Computed values

DFT (r2SCAN) predicts that the (110) surface of Pt3Ni2Au (P4/mmm) (3.9 Å film) (remark: doubtful: it includes the strain energy of another functional's geometry) has a surface energy of 1.97 J/m².

HSEsol gives a neutral Ge-on-Te antisite in a sheet of GeRhTe3 (30-atom cell) a calculated widest gap near the Fermi level of 0.798 eV and a calculated gap between filled and empty levels of 0.798 eV.

MS-PBEl gives the point defect Br_Se (4-fold site) in copper(II) selenide (CuSe) (Cmcm, #63) (1 in 18) (remark: doubtful: it includes the strain energy of another functional's geometry) a substitution energy of 0.29 eV.

DFT (PBEsol) predicts that AgCuSb (P4/nmm) has a calculated band gap of 0.00 eV.

DFT (PBEsol) predicts that WTaN₂ (112̄0) (P3m1, #156) (6.0 Å film) has a work function of 4.06 eV.

DFT (r2SCAN) predicts that Zn₃Se₂Te (101̄0) (P6₃mc, #186) (10.6 Å film) has a mean distance to the nearest neighbour of 2.450 Å, a distance between the film's outermost nuclei of 9.105 Å and a shortest distance between two atoms of 2.323 Å.

LDA (VWN) predicts that the point defect Sc_Pd[0] (12-fold site) in Pd₅ScS (P4/mmm, #123) (28-atom cell) has a density of states within about 0.4 eV of the Fermi level of 0.459 states/eV per atom.

EAM (force field) predicts that PdNi₃FeZr (R3m, #160) (remark: doubtful: the cell and its end members may not have kept one structure) has an energy of mixing from ZrFeNi4 and ZrFePd4 in the F-43m structure of 49.06 meV/atom.

MACE-MPA-0+D3(BJ) (machine-learned potential) gives InAl2P3 (Cc) a volume of 22.0 Å³ per atom.

SG4 gives Pb2SnSTe2 (P-3m1) (remark: doubtful: it includes the strain energy of another functional's geometry) an energy of formation of -0.36 eV per atom.

hybrid DFT (HSE06) gives the point defect V_O[0] (site 2 of 5) in Ti₅TaO₁₂ (C2/m, #12) (36-atom cell) (remark: doubtful: the run may have ended in a false, metastable or unconverged electronic or spin state) a density of states within about 0.4 eV of the Fermi level of 0.310 states/eV per atom.

MGGAC predicts that Sn₃Si₆C (0 1 0) (Imm2, #44) (5.9 Å film) (remark: doubtful) has a work function of 4.86 eV.